Calculations on a Zn atom (bonded to 4 O; to 5 O without the defect; 2.20 Å from the defect) at an O vacancy (charge +2; the missing O was bonded to 1 In, 1 Ga and 2 Zn; nearest metals Zn at 2.2 Å, Zn at 2.4 Å, In at 2.4 Å, Ga at 3.0 Å and In at 3.6 Å) in amorphous InGaZnO$_4$ (a-InGaZnO$_4$) with r2SCAN meta-GGA (remark: such values missed their lab check; a learned potential made the glass; includes a lasting rearrangement of the glass) yield a ⁶⁷Zn NMR quadrupolar coupling parameter C_Q of 27.7 MHz and an EFG asymmetry parameter η of 0.23.